First-principles data

formula; symmetry; case; theory; result
TeSe₂; C2/m; ε_[001] = -1%, uniaxial; r²SCAN+D3(BJ); "longest Se–X distance (X = first-shell neighbor) 2.395 angstrom; ⟨ε⊥⟩ 0.710 %"
ZnGa₂SiP₄; I4̄2m; -; WC; enthalpy of formation -0.34 eV per atom
rock-salt MgSe; Fm-3m; +4.5% biaxial strain in the (110) plane; LDA; mean atomic volume 20.9 A^3/atom
VCrW; Fmm2; -; RPA@r²SCAN; mixing energy relative to V₂W and Cr₂W in the I4/mmm structure -76.98 meV/atom